Calculated properties

4H-SiC (space group P63mc), interstitial Mo, 4H polytype, charge +1, spin 1/2, about C3v symmetry, nucleus: Mo with 6 Si at 2.19 to 2.57 Å and 6 C at 2.19 to 2.31 Å, part of the defect and with the most spin by PBEsol on HSE06 geometries (remark: not checked against measurements) -> molybdenum-95 NQCC -4.12 MHz
bixbyite indium sesquioxide (space group #206), (Mg_In–Mo_In) defect complex, charge +1, spin 1/2, on the In site with 6 O at a mean 2.18 Å and the In site with 6 O at a mean 2.19 Å, about C1 symmetry, nucleus: Mo with 6 O at 1.81 to 2.20 Å, part of the defect and with the most spin by DD-PBE0 on HSE06 geometries (remark: not checked against measurements) -> molybdenum-95 NQCC -4.40 MHz
rutile germanium oxide, Mo_Ge center, charge +1, spin 1/2, about D2h symmetry, nucleus: Mo with 6 O at 1.92 to 1.94 Å, part of the defect and with the most spin by DD-PBE0 on HSE06 geometries (remark: not checked against measurements; the sign means little, as η is near 1) -> molybdenum-95 NQCC -6.75 MHz